DFT results

When CrPdFe2Ni2 in Imm2 is calculated with PET-OMat-S (machine-learned potential) (remark: not the ground state; doubtful: the cell and its end members may not have kept one structure), the ΔE_mix vs. F-43m CrPdNi4 and F-43m CrPdFe4 is -7.779 meV atom⁻¹.